Computed values

clean C54 TiSi2(001) surface, S atom (bonded to H and C, and to Ti of the surface) of intact adsorbed EtSH, areal coverage of 0.64 per square nanometer
functional: r2SCAN+rVV10
remark: the thin slab distorts; the surface is metastable, as it has a lower form
bond length d(S-H): 1.35 angstrom
bond length d(S-C): 1.84 angstrom
S–Ti bond length to the surface: 2.56 angstrom
vertical offset Δz from the highest non-H atom of the pre-adsorption surface: 2.6 angstrom

α-cristobalite SiO2(101) with 4.9 Q³ silanols/nm², S atom (in HHfI2S; bonded to H and Hf; accepting an H bond from O) of the adsorbed product of the step O-HfI3* + H2S → O-HfI2(SH)* + HI (earlier: HfI4 binds at O-H and loses I as HI), areal coverage of 0.61 per square nanometer
functional: r2SCAN+rVV10
remark: the product may have lower forms
bond length d(S-H): 1.35 angstrom
bond length d(S-Hf): 2.47 angstrom
r(H···A) as hydrogen-bond acceptor from O–H: 2.22 angstrom
vertical offset Δz from the highest non-H atom of the pre-adsorption surface: 1.8 angstrom